Within r2SCAN, gold cobalt selenide (AuCoSe₂) [#194] (at the lattice parameters of AuCoS₂) is found to have a lowest zone-center optical phonon frequency (negative if imaginary) of -29.57 1/cm.
Within HSE06+D3(BJ), ZrMo2O8 [C2/m] (+1.12% shear strain between [100] and [010]) is found to have a computed Eg^dir of 4.760 eV, an elastic strain energy of 0.256 meV/atom and a shearing stress (τ) of 0.472 GPa.
AuMgCsSeS [#12] was studied in PBEsol, where its GH equals 8.70 GPa, its Young's modulus E in the Hill approximation equals 23.15 GPa, its highest Γ-point phonon frequency of the simulation cell equals 351.6 1/cm, its enthalpy of mixing ΔH_mix from the Cmme end members CsMgAuS₂ and CsMgAuSe₂ equals 2.539 meV/atom, its ν_VRH equals 0.330 and its longitudinal wave velocity of the polycrystalline aggregate equals 2.477 km s⁻¹.
titanium tungsten niobium carbide (Ti₂WNbC₄) [#99] was studied in HISS, where its DOS near EF (about ±0.2 eV) equals 0.257 states/eV per atom.